DFT results

DFT-r2SCAN run on amorphous In-Zn oxide (In:Zn = 1:1), O atom (bonded to 3 In and 1 Zn; 3.68 Å from the defect) at interstitial H (charge -1; as a hydroxyl; nearest metals In at 2.6 Å, In at 2.6 Å, Zn at 2.7 Å, In at 2.7 Å and Zn at 2.7 Å) (remark: not checked against measurements; a learned potential made the glass; the structure isn't a minimum in HSE06; it may ionize in a larger cell; metals trap two of the electrons, and in HSE06 such forms are almost never as stable as charge +1; includes a lasting rearrangement of the glass; without the cell's charged background, about 0.2 eV higher per unit of positive charge; with the core hole its sign may differ) finished: initial-state O 1s core-level binding energy shift relative to the O average in the defect-free film = -0.06 eV, initial-state contribution to the O 1s binding energy shift, referenced to the same atom with no defect present = 0.01 eV
B2GP-PLYP-D3(BJ)//ωB97X-D3(BJ) run on gas-phase ion-pair formation e⁻ + Mo(MeCp) → Mo⁺ + MeCp⁻ + e⁻ (remark: not checked against measurements) finished: 0 K thermochemical threshold energy = 7.69 eV
transition-state theory on r2SCAN+rVV10 run on amorphous SiO₂ with a methylated surface, used as a model of SiOCH, having 2.8 Si-CH₃ and 1.4 OH per square nanometer, 1-hexene adsorbed, 1.45 nm² supercell, gas pressure 10 Pa (remark: not checked against measurements; one patch of a glass that a learned potential made; the slab may have a lower form) finished: log10 of the fractional coverage of physisorbed or chemisorbed intact molecules in equilibrium with the gas at 250 °C, not counting reactions = -7.3
r2SCAN with semicore states run on am-Ga₂O₃, O atom (bonded to 3 Ga at 1.86 to 1.89 Å), pristine, quenched model 3 (remark: such values missed their lab check; a learned potential made the glass) finished: ¹⁷O C_Q = 5.42 MHz
r2SCAN-D4//ωB97X-D3(BJ) run on the gas-phase dissociative ionization e⁻ + HfMeCl3 → HfCl3 + CH3⁺ + 2 e⁻ (remark: not checked against measurements) finished: 0 K thermochemical threshold energy = 13.35 eV
DFT-r2SCAN run on P21/c HfO₂ co-doped with 12.5% Y and 6.25% Si on the cation sublattice, charge-compensated by vacancies on 3.12% of O sites, unstressed, disorder represented by a single Hf₂₆Y₄Si₂O₆₂ quasirandom cell (remark: not checked against measurements) finished: minimum pseudocubic lattice parameter = 5.190 Å, bpc (apc ≤ bpc ≤ cpc) = 5.210 Å, max(apc, bpc, cpc) = 5.300 Å
RPBE//rev-vdW-DF2 run on CCC* → C2* + C* on Si-terminated Mo₃Si(110) finished: intrinsic activation energy of the surface step, from the adsorbed reactant = 1.08 eV
HSE06 on r2SCAN geometries run on amorphous In-Ga-Zn oxide (In:Ga:Zn = 1:3:2), H atom (neighbours Ga at 1.76 Å (which has 4 O), In at 1.94 Å (4 O); nearest O at 2.50 and 2.62 Å; H at 2.20 Å) at an O vacancy holding two H (charge 0; as two H on metals; the missing O was bonded to 2 In and 1 Ga; nearest metals In at 1.8 Å, Ga at 1.8 Å, In at 2.3 Å, Ga at 3.1 Å and Ga at 3.2 Å) (remark: such values missed their lab check, which had only other elements; a learned potential made the glass) finished: C_Q(²H) = 0.041 MHz, quadrupolar asymmetry = 0.74
RPBE-D3//r2SCAN+rVV10 run on Cl adatom on Br-terminated Si(100)-(2×1) (one Br per dimer atom), areal density of adsorbates: 0.85 nm⁻² (remark: not checked against measurements) finished: adsorbate binding energy Eb (more negative = stronger binding) = -1.18 eV, E(adsorbate/surface) − E(surface) − ½E(Cl₂) = 0.11 eV
ωB97M-V//ωB97X-D3(BJ) run on the gas-phase dissociative ionization e⁻ + WO2H(OiPr) → WO2H + OiPr⁺ (rearranged) + 2 e⁻ (remark: not checked against measurements) finished: 0 K thermochemical threshold energy = 10.67 eV
ωB97M-V/C-PCM//B3LYP-D4 run on aqueous cleavage of the Si-O bond of Si-OH at a corner of the cube Si8O12, whose other corners bear H (a cluster model of SiO2) by HF2⁻, microsolvated by 3 extra waters, 1 mol/L etchant, associative route (remark: this method missed its lab check; the change with temperature is unreliable) finished: log10 of the Eyring rate constant per bond (s⁻¹) at 80 °C and 1 M etchant = 2.4
LC-ωPBE-D3(BJ)/SMD//B3LYP-D4 run on OH⁻-induced splitting of the Si–N bond of the water-solvated silicon nitride cluster Si(NH₂)₂F-NHSiH₃, no further explicit waters, etchant at 1 mol/L, associative path (remark: this method missed its lab check; the change with temperature is unreliable; with so few waters the separated reactants lie too high, so the etchant seems too reactive; ωB97M-V's Si-N barriers are far below those from measured etch rates) finished: log10 of the Eyring rate constant per bond (s⁻¹) at 80 °C and 1 M etchant = 1.4
RPBE on r2SCAN geometries run on an extra Cu atom in amorphous Ta4N, relaxed from the largest voids, mean over sites (remark: the same calculation in r2SCAN missed its lab check; a learned potential made the glass; single hops understate the barrier to diffusion) finished: lowest barrier for a single hop = 1.96 eV, solution energy at the transition state of the lowest-barrier hop (bulk Cu reference) = 1.79 eV
B3LYP-D4/C-PCM with no outer waters run on [Cr(C₂H₃O₂)(H₂O)₅]2+ cation in aqueous media, octahedral, quartet, ligand bound by 1 carboxyl O; ligand, in any protonation state: acetate finished: Cr–O(carboxyl) bond length = 1.920 Å, shortest Cr–Ow bond distance = 1.976 Å, greatest chromium–oxygen bond length to an aqua ligand = 2.035 Å
LAK on r2SCAN geometries run on amorphous In-Ga-Zn oxide (In:Ga:Zn = 3:1:1), O atom (bonded to 3 In and 1 Ga; 2.88 Å from the defect) at an O vacancy holding one H (charge -1; as H on metal; the missing O was bonded to 2 In and 2 Zn; nearest metals Ga at 1.6 Å, In at 1.6 Å, Zn at 2.1 Å, Ga at 3.2 Å and Zn at 3.4 Å) (remark: such values missed their lab check; a learned potential made the glass; it may ionize in a larger cell; metals trap two of the electrons, and in HSE06 such forms are almost never as stable as charge +1) finished: ¹⁷O C_Q = -1.78 MHz
ωB97M-V/SMD//B3LYP-D4 with no outer waters run on the aqueous conversion of [Ti(C2H5O2)(OH)3] (distorted trigonal bipyramidal, singlet, ligand bound by 1 alcohol O and 1 alcohol OH, protonated at coordinated alcohol O) to [Ti(C2H5O2)(OH)3(H2O)2] (octahedral, singlet, ligand bound by 1 alcohol O, protonated at alcohol O), balanced by liquid water; ligand, in any protonation state: ethylene glycol (remark: not checked against measurements) finished: Gibbs energy change under standard-state conditions at 25 °C = 31.6 kJ mol⁻¹
a collision-limit estimate on PBE0-D3(BJ) run on gas-phase reaction Cr(CO)5(N2) → Cr(CO)5 + N2 (remark: not checked against measurements) finished: log10 of the upper limit to the high-pressure-limit rate constant (s⁻¹) at 200 °C = 7.4, log10 of the upper limit to the high-pressure-limit rate constant (s⁻¹) at 300 °C = 9.2, log10 of the upper limit to the high-pressure-limit rate constant (s⁻¹) at 400 °C = 10.4
rev-vdW-DF2//r2SCAN+rVV10 run on bare Mo(110), reaction HfCl4 → HfCl4* (between the inhibitors) at a full inhibitor layer of 3-hexyne (bound by hexyne → C6H9* + ½ H2; 3.3 per nm²), less one molecule per cell,, 1.54 nm² cell (remark: not checked against measurements; the top may be a constrained point on the way into the layer) finished: transition-state energy referenced to the reactants at infinite separation = -0.12 eV, transition-state energy relative to the adsorbed state = 0.32 eV
r2SCAN+rVV10 run on bare C54-TiSi2(001), tetrakis(dimethylamido)hafnium adsorbed on a full inhibitor layer of butanethiol (bound by BuSH → C4H9S* + H*; 5.1 per nm²), 1.57 nm² cell (remark: the slab has a lower form) finished: d_min(Hf_molecule–H_inhibitor) = 3.16 Å, elevation of the precursor's Hf above the highest non-hydrogen atom of the undisturbed layer = 3.0 Å, adsorbate net charge from Bader analysis = 0.02 e
r2SCAN+rVV10 run on AlN in non-crystalline form, one Ar atom, at the bottleneck of one simulation cell, within a ring of 5 Al and 5 N, centered 1.68 Å from the nearest atom of the unperturbed glass, shortest contact Ar···N 2.36 Å (remark: a learned potential made the glass; bonds of the glass change; a lower path may be missing) finished: length of the diffusive jump over the energy barrier = 2.0 Å, maximum net host-atom displacement Δr_max for the jump = 1.2 Å, single-hop migration barrier from the shallower site (coarser settings) = 1.10 eV, single-hop migration barrier from the deeper site (coarser settings) = 1.18 eV
RPBE//rev-vdW-DF2 run on CH₃C(C)CHC(C)CH₃ adsorbed on Ru(0001) already carrying 3.9 N adatoms per square nanometre, slab area 1.02 × 10⁻¹⁴ cm² per cell (remark: the same calculation in rev-vdW-DF2 missed its lab check on clean surfaces; the layer rearranges into a higher form than its reference, and a lower one may exist; the search may have missed a lower arrangement of the layer) finished: formation energy ΔEf with respect to gaseous CH₄ and H₂ = 8.19 eV, ΔΔE_ads vs. clean surface (positive = weaker binding) = 1.05 eV
DFT (LDA) run on tetragonal P42/nmc Hf₀.₅Zr₀.₅O₂ with Ba substituting 3.12% of the cation sites and charge-compensating vacancies on 1.56% of the O sites, Zr₁₆Hf₁₅BaO₆₃ SQS supercell, one configuration, matched to the polar phase's (111) plane at 0% biaxial strain, own lowest-energy orientation (remark: not checked against measurements; the tetragonal cell is distorted, and is tetragonal only on average) finished: orientationally averaged ε∞ = 5.35
RPBE//rev-vdW-DF2 run on OSiO(ads) on CoAl(110) with Al/Co termination (remark: the same calculation in rev-vdW-DF2 missed its lab check) finished: energy of formation from H₂O(g), SiH₄(g) and H₂(g) = -1.51 eV
DFT-HSE06 run on tetragonal P42/nmc phase of HfO₂ with Al (6.25% of cation sites) and Ti (3.12% of cation sites), charge-balanced by vacancies on 1.56% of the O sublattice, unstressed, disorder represented by a single Hf₂₉Al₂TiO₆₃ quasirandom cell (remark: the same calculation in r2SCAN+rVV10 missed its lab check; the tetragonal cell is distorted, and is tetragonal only on average) finished: average low-frequency dielectric constant at constant strain = 28.0, minimum principal static dielectric constant (clamped, constant strain) = 19.0, ε2^S (static, ε1^S ≤ ε2^S ≤ ε3^S, principal values) = 30.8, highest principal static k value at fixed strain = 34.1
LAK on r2SCAN geometries run on amorphous phase of In-Ga-Zn-O with 3:1:2 cation stoichiometry, O atom (bonded to 2 In and 2 Zn at 1.96 to 2.23 Å), pristine, quenched model 3 (remark: such values missed their lab check; a learned potential made the glass) finished: ¹⁷O C_Q = -2.06 MHz
r2SCAN-D4/SMD//B3LYP-D4 run on cleavage by aqueous HCl of the Ge–N bond in a Ge(OH)₃-NHGe(OH)₃ cluster modeling the oxidized surface of germanium nitride, 3 extra explicit H2O, [preassociated etchant] = 1 M, associative mechanism (remark: this method missed its lab check) finished: Gibbs energy of activation at 25 °C taken as the largest increase from the reactants or any preceding minimum = 29.0 kJ mol⁻¹, log10 of the per-bond transition state theory rate in s⁻¹ at 25 °C with 1 M preformed etchant complex = 7.7
r2SCAN-D4/SMD//B3LYP-D4 run on the aqueous reaction SiH(NH2)3 + H2O2 → Si(OH)(NH2)3 + H2O, undissociated molecules at 1 mol/L in pure water, no explicit solvent (remark: checked against only a few measurements) finished: ΔrG(25 °C) = -443.5 kJ mol⁻¹
HSE06 on r2SCAN geometries run on amorphous In-Ga-O with In:Ga = 3:1, O atom (bonded to 4 In; 2.95 Å from the defect) at an O vacancy (charge +2; the missing O was bonded to 2 In and 1 Ga; nearest metals In at 2.5 Å, In at 2.6 Å, Ga at 2.9 Å, Ga at 3.1 Å and In at 3.5 Å) (remark: such values missed their lab check; a learned potential made the glass) finished: ¹⁷O C_Q = 2.26 MHz
a collision-limit estimate on ωB97M-V//PBE0-D3(BJ) run on gas-phase reaction InCl2(NH2) → InCl2 + NH2 (remark: not checked against measurements) finished: log10 of the upper limit to the high-pressure-limit rate constant (s⁻¹) at 200 °C = -14.1, log10 of the upper limit to the high-pressure-limit rate constant (s⁻¹) at 300 °C = -8.6, log10 of the upper limit to the high-pressure-limit rate constant (s⁻¹) at 400 °C = -4.7
DFT-r2SCAN run on an extra In atom in amorphous Si2N2O, charge 0, mean over cells' lowest sites (remark: a learned potential made the glass; charge or spin leaves the guest in some cells; the guest binds to a flaw of the glass in some cells) finished: atoms-in-molecules (AIM) charge on In = 0.71 e, total magnetic moment = 1 μB
DFT-PBEsol run on Al₃Ru₂ (I4/mmm), substitutional Si on the Al site (Si_{Al}), Wyckoff position 4e (Al) (remark: not checked against measurements) finished: defect formation energy relative to the lowest-energy Si site at the Ru-rich limit where a native defect becomes spontaneous = 0.00 eV, defect formation energy relative to the lowest-energy Si site at the Al-rich limit where a native defect becomes spontaneous = 0.00 eV, relative formation energy of Si (most stable site = 0) at chemical potentials midway between the two limits = 0.00 eV
DFT-r2SCAN run on amorphous In-Zn-O with In:Zn = 1:3, O atom (bonded to 2 In and 2 Zn; to 3 In and 2 Zn without the defect; 3.80 Å from the defect) at interstitial H (charge -1; as a hydroxyl; nearest metals Zn at 2.2 Å, Zn at 2.4 Å, Zn at 2.4 Å, In at 2.6 Å and Zn at 2.7 Å) (remark: not checked against measurements; a learned potential made the glass; it may ionize in a larger cell; metals trap two of the electrons, and in HSE06 such forms are almost never as stable as charge +1; includes a lasting rearrangement of the glass; without the cell's charged background, about 0.2 eV higher per unit of positive charge; with the core hole its sign may differ) finished: initial-state O 1s core-level binding energy shift relative to the O average in the defect-free film = -0.06 eV, initial-state contribution to the O 1s binding energy shift, referenced to the same atom with no defect present = -0.01 eV